DFT results

Crystal  Symmetry  Functional  Remark  ΔE_mix vs. P-43m Cu3VSe4 and P-43m Cu3VS4 [meV per atom]
Cu3SSe3V  R3m, #160  DFT (LDA)  doubtful: it includes the strain energy of another functional's geometry  -2.740